Q: What does RPBE give for interstitial O at the Σ5 (210)[001] symmetric tilt grain boundary in fcc Cu (one O atom per 0.14 nm² of boundary, pulled along its normal at 0 K with the lateral lattice held, 30-site bicrystal 3.6 Å across at its narrowest with boundaries 12 Å apart, strain counted from the clean bicrystal's length, tension positive) (remark: not fully relaxed; a rearranged structure's, as it has already given way in part)?
A: The normal stress at 28.5% strain is 6.7 GPa and the normal stress at 30% strain is 6.0 GPa.